tetragonal Mo-Pd-Pt compound MoPd4Pt4 [I4/mmm, No. 139] by r2SCAN meta-GGA → worst-axis resistivity scaling figure of merit ρ0 × λ 10.7 ×10⁻¹⁶ Ω m²